Task: estimate the r²SCAN result for MgCu2Al (space group P3m1).
Answer: share of sunlight that a flat surface absorbs 30 %, plasmonic quality −ε1/ε2 at 250 nm 0.91, reflectance at 250 nm 57 %, transmittance of daylight through a film 10 nm thick 15 %, contrast of the reflectance between polarisations at 250 nm 6 points and ratio of the second-greatest to the greatest of the three principal plasma energies 0.74

Q: What does r²SCAN give for LiTcN2 (space group P63/mmc)?
A: The volume is 9.0 Å³/atom.

Task: estimate the rev-vdW-DF2 result for BaSbF (space group Imm2).
Answer: volume 28.8 Å³/atom

Q: What does r²SCAN give for La2PoO2 (space group I4/mmm)?
A: The formation energy is -3.22 eV/atom.